Computed values

CN|Si4|CH3 at −2.5% strain with 22×10¹² electrons per cm²; DFT-r2SCAN; Stark-induced change in the band gap: -38 meV; applied gate voltage: -1.67 V; CET: 1.74 nm
ZnPbLi<sub>2</sub>O<sub>4</sub> (space group I-4, No. 82); DD-r2SCANH with spin-orbit coupling; energy by which the lowest direct gap exceeds the band gap with the DD-r2SCANH functional: 0.00 eV